First-principles data

Within DFT-r2SCAN, Nb on Mo's site next to O on S's site in 2H-MoS2 [P63/mmc] (2H polytype, at the measured lattice, charge -1, Cs symmetry, atom: the defect's O, with 2 Mo and 1 Nb as neighbours) is found to have an on-site force constant (stiffest axis, with all other atoms held) of 15.7 eV/Å², an on-site force constant (middle axis, with all other atoms held) of 12.9 eV/Å² and an on-site force constant (softest axis, with all other atoms held) of 12.7 eV/Å².
Within DFT-r2SCAN, the (N_O + N_O) complex in HZO [Pc] (polar orthorhombic phase, Hf and Zr in alternate (001) planes, charge +3, at a 3-fold site of O and a 4-fold site of O, C1 symmetry, atom: one of the defect's two N, with 1 N, 2 Hf and 1 Zr as neighbours) is found to have an on-site force constant (stiffest axis, with all other atoms held) of 101.2 eV/Å², an on-site force constant (middle axis, with all other atoms held) of 5.31 eV/Å² and an on-site force constant (softest axis, with all other atoms held) of 3.75 eV/Å².
Mg on In's site next to P on In's site in zinc-blende InP [F-43m] (charge 0, C1 symmetry, atom: the defect's P, with 4 P as neighbours) was studied in DFT-r2SCAN (remark: further local modes may be missing), where its on-site force constant (stiffest axis, with all other atoms held) equals 10.4 eV/Å², its on-site force constant (middle axis, with all other atoms held) equals 9.38 eV/Å² and its on-site force constant (softest axis, with all other atoms held) equals 5.94 eV/Å².
The (Si_In + Va_Ga) complex in CuAu-I ordered InGaAs₂ [P-4m2] (In and Ga in alternate (001) planes (the real alloy is mostly random), charge -2, C1 symmetry, atom: the defect's Si, with 4 As as neighbours) was studied in DFT-r2SCAN, where its on-site force constant (stiffest axis, with all other atoms held) equals 12.3 eV/Å², its on-site force constant (middle axis, with all other atoms held) equals 10.0 eV/Å² and its on-site force constant (softest axis, with all other atoms held) equals 9.72 eV/Å².
The (B_Ge + Oᵢ) complex in diamond-cubic germanium [Fd-3m] (at the measured lattice, charge -1, C1 but nearly Cs symmetry, atom: the defect's O, with 1 B and 1 Ge as neighbours) was studied in DFT-r2SCAN, where its on-site force constant (stiffest axis, with all other atoms held) equals 47.6 eV/Å², its on-site force constant (middle axis, with all other atoms held) equals 5.16 eV/Å² and its on-site force constant (softest axis, with all other atoms held) equals 1.20 eV/Å².
Within DFT-r2SCAN, C on Al's site next to Mg on Al's site in α-Al2O3 [R-3c] (charge +3, C1 symmetry, atom: the defect's C, with 3 O as neighbours) (remark: the ground state's spin is unsure) is found to have an on-site force constant (stiffest axis, with all other atoms held) of 70.0 eV/Å², an on-site force constant (middle axis, with all other atoms held) of 62.6 eV/Å² and an on-site force constant (softest axis, with all other atoms held) of 24.5 eV/Å².
Within DFT-r2SCAN, the (Nᵢ + Nᵢ) complex in wurtzite aluminum nitride [P6₃mc] (charge +2, Cs symmetry, atom: one of the defect's two N, with 2 N and 1 Al as neighbours) is found to have an on-site force constant (stiffest axis, with all other atoms held) of 72.4 eV/Å², an on-site force constant (middle axis, with all other atoms held) of 55.2 eV/Å² and an on-site force constant (softest axis, with all other atoms held) of 10.0 eV/Å².
F on O's site next to Si on Ge's site in rutile GeO2 [P42/mnm] (charge +1, C2v symmetry, atom: the defect's F, with 2 Ge, 1 Si and 1 O as neighbours) was studied in DFT-r2SCAN, where its on-site force constant (stiffest axis, with all other atoms held) equals 11.7 eV/Å², its on-site force constant (middle axis, with all other atoms held) equals 8.74 eV/Å² and its on-site force constant (softest axis, with all other atoms held) equals 5.52 eV/Å².
Within DFT-r2SCAN, the (Cl_C + P_Si) complex in 4H-silicon carbide (4H polytype, charge +2, Cs symmetry, atom: the defect's P, with 3 C and 2 Si as neighbours) is found to have an on-site force constant (stiffest axis, with all other atoms held) of 32.8 eV/Å², an on-site force constant (middle axis, with all other atoms held) of 32.5 eV/Å² and an on-site force constant (softest axis, with all other atoms held) of 15.1 eV/Å².